DFT results

- non-crystalline In-Ga oxide of metal composition In:Ga = 3:1, O atom (bonded to 3 In and 1 Ga; 3.20 Å from the defect) at an O vacancy (charge +2; the missing O was bonded to 3 In and 1 Ga; nearest metals In at 2.4 Å, In at 2.4 Å, In at 2.7 Å, Ga at 3.0 Å and Ga at 3.5 Å): LAK on r2SCAN geometries (remark: such values missed their lab check; a learned potential made the glass; includes a lasting rearrangement of the glass) ¹⁷O C_Q -2.83 MHz
- a-HfO2 (6.7 OH/nm²), dimethylbis(methylcyclopentadienyl)hafnium adsorbed on a full inhibitor layer of bis(dimethylamino)dimethylsilane (bound by SiMe2(NMe2)2 + H* → SiC4H12N* + C2H7N; 1.7 per nm²), in-plane cell area 1.19 nm², pressure of the gas 10 Pa: transition-state theory on ωB97M-V//r2SCAN+rVV10 (remark: not checked against measurements; crowded by its periodic images; one patch of a glass that a learned potential made; with estimated vibrations) log10 θ_eq of the intact molecule at 250 °C, neglecting reactions -7.5
- Ga-doped 3C-SiC (F-43m) with 6.25% of the Si sites substituted (3.0×10²¹ cm⁻³), neutral dopants on a regular lattice, r2SCAN cell of the dopant-free crystal, SOC off: TASK on r2SCAN geometries (remark: not checked against measurements) dopant-induced energy shift of the lowest-lying state split from the valence-band edge -0.796 eV, share of the valence-band-edge spectral weight in the lowest split level 10 %, doping-induced shift of the second-lowest sublevel of the split valence band edge 0.198 eV, spectral weight w of the second-lowest-lying state split from the VB edge 87 %
- a-SiO2 with 4.1 F atoms/nm², etch step (*O)SiF3 + ClF3(g) → *OClF2 + SiF4(g) (ClF3 breaking the last Si-O back bond; once the site has reacted with 1 HF), initial d(Si-F) = 1.56, 1.57, 1.57 Å and d(Si-O) = 1.61 Å at the reacting Si, 1.61 Å bond broken, cell area 1.45 nm²: HSE06-D3(BJ)//r2SCAN+rVV10 (remark: one edge is a state of the slab's back; one patch of a glass that a learned potential made; one site of one small amorphous model; the surface is metastable, as it has a lower form) theoretical E_g of the thin slab before reaction, surface states included 7.63 eV, position of the slab's highest filled level prior to reaction, with the vacuum level set to zero -9.85 eV, lowest unoccupied orbital energy of the initial slab on the absolute vacuum scale -2.22 eV, theoretical thin-slab band gap including surface states at the transition state 4.16 eV